Calculated properties

[DFT (PBEsol)] Ni2La2GeSi (space group P4mm), In dopant on a Si site, 1 of 4 replaced: substitution energy = 1.03 eV
[DFT (r2SCAN)] HgCu2GeSSe3 (space group Cm), Pt dopant on a Cu site, 1 of 8 replaced: substitution energy = 1.45 eV
[DFT (r2SCAN)] Sn2CaSrTe4 (space group P2/m), Ge dopant on a Sn site (site 1 of 2), 1 of 8 replaced: substitution energy = 0.84 eV
[r²SCAN+rVV10] In3AgIr2Y3 (space group P31m), Pd dopant on an Ir site, 1 of 6 replaced (remark: doubtful: it includes the strain energy of another functional's geometry): substitution energy = -0.46 eV
[DFT (PBEsol)] Mo2Nb2Ta3P7 (space group P3m1), Zr dopant on a Nb site (site 2 of 2), 1 of 6 replaced: substitution energy = -0.23 eV
[hybrid DFT (HSE06)] Sr7H12Cl2 (space group P-6), K substituting for Sr (3-fold site), 1 in 14 (remark: doubtful: it includes the strain energy of another functional's geometry): substitution energy = 4.22 eV
[DFT-LDA] coesite (SiO2), Se dopant on a Si site (site 2 of 2), 1 of 8 replaced (remark: doubtful: it includes the strain energy of another functional's geometry): substitution energy = 9.51 eV
[hybrid DFT (HSE06)] In2Ga6P7As (space group R3m), Sn substituting for Ga (site 5 of 6), 1 in 18 (remark: doubtful: it includes the strain energy of another functional's geometry): substitution energy = 1.98 eV
[r²SCAN+rVV10] Ni4Ti4Ge3Si5 (space group Pm), Mn dopant on a Ni site (site 1 of 4), 1 of 8 replaced: substitution energy = 0.79 eV
[DFT (r2SCAN)] Al2MgO4 (space group Cmcm), Se dopant on an O site (next to 2 Al and 2 Mg), 1 of 40 replaced: substitution energy = 8.26 eV
[r²SCAN+rVV10] NbBiO4 (space group P-1), Cu dopant on a Bi site (7-fold site), 1 of 4 replaced: substitution energy = 3.06 eV
[PET-MAD-S 1.6 (machine-learned potential)] AlTa2TiC2 (space group P6_3/mmc), Si dopant on an Al site, 1 of 8 replaced: substitution energy = 0.10 eV
[DFT-LDA] Zn3Ni2Sr (space group P6/mmm), Pt dopant on a Ni site, 1 of 12 replaced (remark: doubtful: it includes the strain energy of another functional's geometry): substitution energy = -1.06 eV
[DFT (PBEsol)] Ni3Ti2Si4 (space group P2_1/c), Hf dopant on a Ti site, 1 of 8 replaced: substitution energy = -0.16 eV
[DFT (r2SCAN)] AlGaIn2As4 (space group P3m1), Cd dopant on an In site (site 1 of 2), 1 of 8 replaced: substitution energy = 0.84 eV
[DFT (PBEsol)] SrHfO3 (space group Cmcm), Rb substituting for Sr (4-fold site), 1 in 8: substitution energy = 4.72 eV
[hybrid DFT (HSE06)] BiTaNa2O6 (space group R3), Cd dopant on a Na site (site 2 of 2), 1 of 8 replaced (remark: doubtful: it includes the strain energy of another functional's geometry): substitution energy = 1.66 eV
[SevenNet-l3i5 (machine-learned potential)] wurtz-stannite SnCdCu2S4, P dopant on a S site (site 1 of 3), 1 of 16 replaced: substitution energy = 0.99 eV
[hybrid DFT (HSE06)] AlCo2Si2 (space group P-3m1), In dopant on an Al site, 1 of 9 replaced: substitution energy = 2.31 eV
[hybrid DFT (HSE06)] PbK2O3 (space group Cmc2_1), Bi dopant on a Pb site, 1 of 6 replaced: substitution energy = 0.09 eV
[r²SCAN+rVV10] HfCl2Br2 (space group P2/c), vanadium dopant on a Hf site, 1 of 6 replaced (remark: doubtful: it includes the strain energy of another functional's geometry): substitution energy = 3.39 eV
[DFT (PBEsol)] InMgSr3 (space group C2/c), Sn dopant on an In site, 1 of 6 replaced: substitution energy = -0.66 eV
[hybrid DFT (HSE06)] HgPbK2Cl6 (space group R3), Rb dopant on a K site (site 2 of 2), 1 of 6 replaced: substitution energy = -0.03 eV
[DFT-LDA] Ni4AuAl3 (space group P4/mmm), In substituting for Al (site 1 of 3), 1 in 12 (remark: doubtful: it includes the strain energy of another functional's geometry): substitution energy = 1.86 eV
[DFT (PBEsol)] Pb2AlNaO6 (space group R3), Li dopant on a Na site, 1 of 4 replaced: substitution energy = -0.61 eV
[MS0] Cu3K2Ge5O14 (space group P-1), In dopant on a Ge site (site 3 of 3), 1 of 5 replaced (remark: doubtful: it includes the strain energy of another functional's geometry): substitution energy = 2.32 eV
[hybrid DFT (HSE06)] Nb5Se4 (space group I4/m), Fe dopant on a Nb site (7-fold site), 1 of 15 replaced: substitution energy = 0.93 eV
[MS2] Mg17Ba2 (space group R-3m), Ca dopant on a Ba site, 1 of 4 replaced (remark: doubtful: it includes the strain energy of another functional's geometry): substitution energy = 0.56 eV
[DFT (r2SCAN)] In2MnTi6 (space group P-62m), Hg dopant on an In site, 1 of 6 replaced: substitution energy = 0.49 eV
[MACE-MPA-0 (machine-learned potential)] InNi2Np2 (space group P4/mbm), Sn dopant on an In site, 1 of 6 replaced (remark: not the ground state): substitution energy = -0.48 eV
[DFT (PBEsol)] Ta3B4 (space group Immm), Nb dopant on a Ta site (12-fold site), 1 of 15 replaced: substitution energy = -0.15 eV
[DFT (PBEsol)] SnSr2O4 (space group P4_2/ncm), Ir dopant on a Sn site, 1 of 4 replaced: substitution energy = 3.47 eV